reaction Ru(dmbd)(CO)3* → Ru(dmbd)(CO)2* + CO* on Ru(10-15) precovered with 5.9 NH per nm², 1.69 nm² cell, dmbd: 2,3-dimethylbutadiene by harmonic transition-state theory on rev-vdW-DF2 (remark: this method missed its lab check on clean surfaces' barriers; the layer rearranges into a higher form than its reference, and a lower one may exist; an adsorbed state may be short-lived; the barrier may be far too high, as the path may not begin at the reactant's lowest pose; the search may have missed a lower arrangement of the layer; the barrier may be far too high, as the top wasn't joined to the reactant; no saddle, as the path falls straight to the products; may be too fast, as any rise to the separated fragments isn't counted) -> log10 of the forward rate coefficient in s⁻¹ at 200 °C 7.7, log10 of the forward rate coefficient in s⁻¹ at 300 °C 8.8, log10 of the forward rate coefficient in s⁻¹ at 400 °C 9.5
the reaction SiH3CH3* → CH3* + SiH3* on Si-terminated tetragonal MoSi2(112) precovered with 2.4 (CH3)3CN per nm², 1.65 nm² cell by harmonic transition-state theory on rev-vdW-DF2 (remark: this method missed its lab check on clean surfaces' barriers; a structure isn't fully relaxed; the barrier may be too low, as DFT didn't follow the whole path) -> log10 of the forward rate coefficient in s⁻¹ at 200 °C -6.5, log10 of the forward rate coefficient in s⁻¹ at 300 °C -3.2, log10 of the forward rate coefficient in s⁻¹ at 400 °C -0.8, log10 of the reverse rate coefficient in s⁻¹ per surface site at 300 °C, for unit coverages of the reacting species -4.4, log10 of the reactive uptake coefficient at 300 °C, excluding site blocking by the layer -15.7
the reaction Al(CH3)Cl2* → Al(CH3)Cl* + Cl* on Co(0001) by harmonic transition-state theory on RPBE//rev-vdW-DF2 (remark: a bond is so stretched that an adsorbate may be little more than its pieces; further bonds break past the saddle) -> log10 of the forward rate coefficient in s⁻¹ at 200 °C 12.0, log10 of the forward rate coefficient in s⁻¹ at 300 °C 12.1, log10 of the forward rate coefficient in s⁻¹ at 400 °C 12.1
SiHF₂* → SiHF* + F* on Rh(100) by harmonic transition-state theory on rev-vdW-DF2 (remark: this method missed its lab check on barriers; only an estimate, as no saddle converged; a reactant or product has no intact minimum; further bonds break past the saddle) -> log10 of the forward rate coefficient in s⁻¹ at 200 °C 11.8, log10 of the forward rate coefficient in s⁻¹ at 300 °C 11.8, log10 of the forward rate coefficient in s⁻¹ at 400 °C 11.9